Simulation summary

Au4Ag (C2/m), (110) surface, 10.3 Å film by rMS-RPBEl → work function 4.71 eV
Cu2MgPdSc4(11-20) slab (R-3m), film 9.3 angstroms in thickness by r2SCAN+D3(BJ) → work function 3.66 eV